Calculated properties

At the r2SCAN level, MgNb3Ru4 (space group I4/mmm) shows an electron phonon coupling lambda of 0.66, a three lowest branches share of lambda of 44 %, a superconducting temperature of 3.9 K, a superconducting temperature anisotropic of 4.5 K, a superconducting temperature by McMillan's formula of 4.2 K and a superconducting temperature by Allen and Dynes formula of 4.3 K.
According to PBEsol+SOC, V6SnSb (space group Pm-3) has an electron phonon coupling lambda of 0.62, a three lowest branches share of lambda of 33 %, a superconducting temperature of 3.2 K, a superconducting temperature anisotropic of 4.5 K, a superconducting temperature by McMillan's formula of 3.7 K and a superconducting temperature by Allen and Dynes formula of 3.8 K.
At the r2SCAN level, Y5Ge4 (space group Cmce) shows an electron phonon coupling lambda of 0.52, a three lowest branches share of lambda of 22 %, a superconducting temperature of 1.0 K, a superconducting temperature anisotropic of 1.3 K, a superconducting temperature by McMillan's formula of 1.2 K and a superconducting temperature by Allen and Dynes formula of 1.2 K.
According to r2SCAN, Y2Al3Si2 (space group C2/m) has an electron phonon coupling lambda of 0.27, a three lowest branches share of lambda of 23 %, a superconducting temperature of 0.00 K, a superconducting temperature anisotropic of 0.00 K, a Sommerfeld coefficient with phonon enhancement of 5.6 mJ/(K² mol of formula units) and a states of both spins at Fermi level of 0.27 per eV per atom.
At the PBEsol level, Y2FeRu3 (space group R-3m) shows an electron phonon coupling lambda (carriers by spin, minority) of 0.94 and a transport electron phonon coupling (carriers by spin, minority) of 0.87.
According to r2SCAN, YRh3Si2 (space group Imma) has an electron phonon coupling lambda of 0.16, a three lowest branches share of lambda of 32 %, a superconducting temperature of 0.00 K, a superconducting temperature anisotropic of 0.00 K, a Sommerfeld coefficient with phonon enhancement of 2.5 mJ/(K² mol of formula units) and a states of both spins at Fermi level of 0.15 per eV per atom.
At the r2SCAN level, Ti8AlC4 (space group I4/m) shows an electron phonon coupling lambda of 0.36, a three lowest branches share of lambda of 15 %, a superconducting temperature of 0.20 K, a superconducting temperature anisotropic of 0.22 K, a superconducting temperature by McMillan's formula of 0.23 K and a superconducting temperature by Allen and Dynes formula of 0.23 K.
According to r2SCAN, Sc5Ni4Ga (space group P4/mmm) has an electron phonon coupling lambda of 0.35, a three lowest branches share of lambda of 28 %, a superconducting temperature of 0.00 K, a superconducting temperature anisotropic of 0.00 K, a Sommerfeld coefficient with phonon enhancement of 20 mJ/(K² mol of formula units) and a states of both spins at Fermi level of 0.63 per eV per atom.